Relaxed structures from a DFT study of the aqueous cleavage of the Si-O bond of Si(OSiH3)(OH)2-OSiH3 (a cluster model of SiO2) by acid hydrolysis with H3O⁺; no further explicit waters

They can include metastable forms and fragments. Learned potentials proposed many of the starting structures.

The reactants' complex (11 H, 5 O and 3 Si atoms, charge +1, singlet), relaxed in B3LYP-D4 in a continuum of water:
19
pbc="F F F"
O -2.26 -0.552 0.924
Si -0.89 -0.132 0.157
O -0.967 1.437 -0.386
O -0.725 -1.122 -1.098
Si -0.891 -2.583 -1.85
O 0.392 -0.138 1.127
Si 2.005 -0.366 1.404
O 0.697 3.243 0.036
H -2.538 -0.079 1.723
H -1.693 1.723 -0.965
H -0.081 -3.596 -1.135
H -2.318 -2.981 -1.843
H -0.408 -2.429 -3.24
H 2.181 -0.635 2.848
H 2.736 0.865 1.02
H 2.487 -1.513 0.602
H 1.595 2.912 -0.167
H -0.006 2.471 -0.142
H 0.683 3.474 0.986

The products' complex (11 H, 5 O and 3 Si atoms, charge +1, singlet), relaxed in B3LYP-D4 in a continuum of water:
19
pbc="F F F"
O 2.14 -0.614 1.867
Si 0.598 -0.176 1.629
O 0.128 0.346 3.089
O 0.374 0.873 0.427
Si 0.402 2.434 -0.131
O -1.351 -1.505 -1.112
Si -0.514 -0.811 -2.466
O -0.328 -1.463 1.107
H 2.669 -0.957 1.13
H -0.783 0.643 3.234
H 0.95 3.322 0.92
H 1.257 2.472 -1.338
H -0.982 2.83 -0.47
H -0.884 0.613 -2.548
H 0.896 -1.03 -2.11
H -0.969 -1.581 -3.636
H -2.325 -1.577 -1.077
H -0.93 -1.514 -0.108
H -0.348 -2.304 1.592

An intermediate (11 H, 5 O and 3 Si atoms, charge +1, singlet), relaxed in B3LYP-D4 in a continuum of water:
19
pbc="F F F"
O -0.626 -0.623 2.071
Si -0.546 0.32 0.738
O -0.881 1.919 0.802
O -0.174 -0.352 -0.694
Si -0.802 -1.113 -2.026
O 1.339 0.612 0.948
Si 2.545 0.157 -0.208
O -2.403 0.011 0.512
H 0.202 -0.902 2.488
H -0.146 2.548 0.753
H -1.759 -0.215 -2.71
H 0.342 -1.417 -2.913
H -1.48 -2.362 -1.613
H 3.798 0.6 0.437
H 2.288 0.89 -1.458
H 2.503 -1.304 -0.371
H 1.647 1.044 1.767
H -2.989 0.77 0.338
H -2.857 -0.583 1.138
